Calculated properties

Compound	Symmetry	Theory	Result
Mg2ScCu	P4mm	LDA	DOS within ~0.4 eV of EF 0.703 states/eV per atom
Ag1 Ta1 Zr1	P4/nmm	EAM (force field)	elastic constant C44 67.02 GPa; νH 0.353; speed of sound (longitudinal, polycrystalline) 4.154 km/s; speed of sound (shear waves, polycrystal) 1.982 km/s; Debye temperature ΘD from the average sound velocity 246.4 K